Formula & Case & Method & Remark & Result \\
\hline
4H-silicon carbide & Se$_{\mathrm{C}}$, 4H polytype, charge +1, spin 1/2, on the hexagonal site of C, about Cs symmetry, nucleus: C with 4 Si at 1.85 to 1.89 Å, 4.4 Å from the atom with the most spin, mean of 3 alike & r²SCAN on HSE06 geometries & in a test radical the isotropic part was over 25% off the all-electron value & isotropic ¹³C hyperfine coupling a 21.0 MHz; axial ¹³C hyperfine coupling b (A∥ = a + 2b) 0.97 MHz \\
cubic diamond (carbon) & Na$_{\mathrm{C}}$, charge -2, spin 1/2, about C3v symmetry, nucleus: C with 3 C at 1.47 Å and 1 Na at 1.86 Å, with the most spin & DD-PBE0 on HSE06 geometries & - & isotropic ¹³C hyperfine coupling a 80.5 MHz; axial ¹³C hyperfine coupling b (A∥ = a + 2b) 72.1 MHz; net spin on the atom (in its Voronoi cell) 0.568 electrons \\